| compound | case | functional | remark | intensity-weighted ⟨ν̃_harm⟩ [cm^-1] |
|---|---|---|---|---|
| SiO₂(101) (α-cristobalite, 4.9 single silanols/nm²) | band of the bend of OH bonded to Si (mixed with the Si-O stretch of OH bonded to Si; the lower in wavenumber of 2 such; 3 modes per cell) at the reacting site after the step O-H* + Hf(OiPr)4 → O-Hf(OiPr)3* + iPrOH, 1.6 nm² surface cell | rev-vdW-DF2 | such values missed their lab check in r2SCAN+rVV10; the product may have lower forms | 869 |